indium arsenide (InAs) (F4̄3m, #216), compression ∥ [111], all other σij = 0 | HSE06 on r2SCAN geometries (remark: not checked against measurements; in r2SCAN an instability sets in before the peak) | compressive strength of the perfect crystal (estimated at the strain of the r²SCAN stress peak): 15.0 GPa